RPBE at r2SCAN's lattice predicts that substitutional chlorine on the carbon site (ClC) in 4H-SiC (space group No. 186) (4H polytype, charge +1, Cs symmetry, atom: the defect's Cl, with 4 Si as neighbours) (remark: the ground state's spin is unsure) has a single-atom (Einstein) wavenumber (stiffest axis, with all other atoms held, 96-site cell, one k-point) of 282 cm-1.